Calculated properties

- ZnAlPS (space group R3m), point defect Ga<sub>Zn</sub>, 1 in 16: rev-vdW-DF2 (remark: doubtful: it includes the strain energy of another functional's geometry) substitution energy 1.55 eV
- Cs2PdTe2 (space group Pbam), Au substituting for Pd, 1 in 8: optB88-vdW substitution energy 0.59 eV
- Zr<sub>2</sub>PtPdAl<sub>2</sub> (space group P-6m2), point defect Cu<sub>Pd</sub>, 1 in 6: r2SCAN+SOC (remark: doubtful) substitution energy 1.02 eV
- RuAl<sub>6</sub> (space group Cmcm), point defect Pb<sub>Al</sub> (site 3 of 3), 1 in 24: PET-OMAD-S (machine-learned potential) substitution energy 1.75 eV
- M'-yttrium orthotantalate, point defect Ag<sub>Ta</sub>, 1 in 4: r2SCAN+D3(BJ)-ATM substitution energy 13.69 eV
- Ba<sub>6</sub>Pt<sub>2</sub>PdAu (space group R3), point defect Cu<sub>Pt</sub> (site 1 of 2), 1 in 6: r2SCAN+rVV10 substitution energy 2.00 eV
- Ca<sub>2</sub>RhPdSn<sub>4</sub> (space group Amm2), point defect Mn<sub>Rh</sub>, 1 in 4: r2SCAN (remark: doubtful) substitution energy 1.44 eV
- Sr2PbSnO6 (space group P21/c), Sb substituting for Pb, 1 in 4: WC substitution energy -1.74 eV
- Ba<sub>2</sub>BiTaO<sub>6</sub> (space group R-3), point defect Ni<sub>Ta</sub>, 1 in 4: r2SCAN substitution energy 8.92 eV
- Hf<sub>4</sub>SiC<sub>2</sub> (space group P2<sub>1</sub>/m), point defect Ge<sub>C</sub>, 1 in 8: LDA (remark: doubtful: it includes the strain energy of another functional's geometry) substitution energy 2.50 eV
- CuInHfSe<sub>4</sub> (space group Imma), point defect Zn<sub>Cu</sub>, 1 in 4: WC (remark: doubtful: it includes the strain energy of another functional's geometry) substitution energy -0.57 eV
- ordered Ga<sub>0.8</sub>Al<sub>0.2</sub>Sb (space group I-4m2), point defect Te<sub>Sb</sub> (site 1 of 3), 1 in 15: optPBE-vdW (remark: doubtful: it includes the strain energy of another functional's geometry) substitution energy 0.27 eV